Computed values

crystal, case, theory, remark, result
the gas-phase reaction SnH3(NCO) → SnH3 + NCO, -, a collision-limit estimate on r²SCAN-D4//PBE0-D3(BJ), not checked against measurements, log10 of an upper bound on the high-pressure rate constant in s⁻¹ (200 °C) -22.7; log10 of an upper bound on the high-pressure rate constant in s⁻¹ (300 °C) -15.7; log10 of an upper bound on the high-pressure rate constant in s⁻¹ (400 °C) -10.7
gaseous Mn(dmp)2, dmp: 3-dimethylaminopropyl, ωB97M-V//PBE0-D3(BJ), -, ground-state spin multiplicity 6
amorphous In-Ga-Zn oxide (In:Ga:Zn = 3:1:2), "O atom (bonded to 3 In; to 4 In without the defect; 2.84 Å from the defect) at an O vacancy (charge +2; the missing O was bonded to 3 In and 1 Zn; nearest metals In at 2.4 Å, In at 2.5 Å, In at 2.6 Å, Zn at 2.8 Å and In at 3.5 Å)", LAK on r²SCAN geometries, such values missed their lab check; a learned potential made the glass, quadrupole coupling C_Q of ¹⁷O 2.72 MHz
a-InGaZnO₄ (6.9 OH/nm²), "surface O atom (bonded to H and In; donating an H bond to O; 0.4 Å above the adsorbate-free surface's top heavy atom) beside intact adsorbed SiMe2(NMe2)2, adsorption density 0.86 nm⁻²", r²SCAN on r²SCAN+rVV10 geometries, "one small patch, and a learned potential made the glass; the surface is metastable, as it has a lower form; a bond of the surface opens", "Bader charge of O (ground state) -1.27 e; Bader charge of O (with the core hole, counting its charge) -0.80 e"